Gd2OSe2 (space group Pnma) was studied in r2SCAN shifted to the HSE06 gap, where its static index of refraction (electronic only) equals 2.50, its high-frequency dielectric constant equals 6.25, its refractive index at a wavelength of 589 nm equals 2.67, its Δn(λ → ∞) equals 0.168, its refractive-index anisotropy at 589 nm equals 0.221 and its lowest photon energy with direct absorption coefficient α$_{dir}$ ≥ 1 μm⁻¹ equals 2.84 eV.

ZnC$_2$S$_2$O$_6$F$_6$ (space group R$\bar{3}$) was studied in r2SCAN+rVV10 shifted to the HSE06 gap, where its static index of refraction (electronic only) equals 1.54, its high-frequency dielectric constant equals 2.36, its refractive index at a wavelength of 589 nm equals 1.55, its Δn(λ → ∞) equals 0.048, its refractive-index anisotropy at 589 nm equals 0.049 and its V$_d$ equals 81.

C$_{20}$H$_{26}$N$_4$ (space group P$\bar{1}$) was studied in r2SCAN+rVV10 shifted to the HSE06 gap, where its static index of refraction (electronic only) equals 1.72, its high-frequency dielectric constant equals 2.96, its refractive index at a wavelength of 589 nm equals 1.75, its Δn(λ → ∞) equals 0.192, its refractive-index anisotropy at 589 nm equals 0.214 and its V$_d$ equals 31.

RaB$_2$H$_6$ (space group R3m) was studied in r2SCAN+rVV10 shifted to the HSE06 gap, where its static index of refraction (electronic only) equals 1.78, its high-frequency dielectric constant equals 3.17, its refractive index at a wavelength of 589 nm equals 1.81, its Δn(λ → ∞) equals 0.027, its refractive-index anisotropy at 589 nm equals 0.026 and its V$_d$ equals 37.

KNaCe2Br8 (space group P2/m) was studied in r2SCAN+U shifted to the HSE06 gap, where its static index of refraction (electronic only) equals 1.65, its high-frequency dielectric constant equals 2.73, its refractive index at a wavelength of 589 nm equals 1.67, its Δn(λ → ∞) equals 0.067, its refractive-index anisotropy at 589 nm equals 0.073 and its V$_d$ equals 45.

Within r2SCAN shifted to the HSE06 gap, CsPaO$_3$ (space group Pm$\bar{3}$m) is found to have a static index of refraction (electronic only) of 2.02, a high-frequency dielectric constant of 4.07, a refractive index at a wavelength of 589 nm of 2.06, a V$_d$ of 35, a lowest photon energy with direct absorption coefficient α$_{dir}$ ≥ 1 μm⁻¹ of 5.38 eV and a calculated energy difference ΔE (absorption onset minus band gap) of 0.60 eV.

Pr$_2$(C$_2$O$_4$)$_3$·6H$_2$O (space group P$\bar{1}$) was studied in r2SCAN+rVV10 shifted to the HSE06 gap, where its static index of refraction (electronic only) equals 1.61, its high-frequency dielectric constant equals 2.58, its refractive index at a wavelength of 589 nm equals 1.62, its Δn(λ → ∞) equals 0.049, its refractive-index anisotropy at 589 nm equals 0.050 and its V$_d$ equals 53.

Within r2SCAN shifted to the HSE06 gap, KVO2F2 (space group P21/m) is found to have a static index of refraction (electronic only) of 1.85, a high-frequency dielectric constant of 3.42, a refractive index at a wavelength of 589 nm of 1.92, a Δn(λ → ∞) of 0.368, a refractive-index anisotropy at 589 nm of 0.467 and a V$_d$ of 15.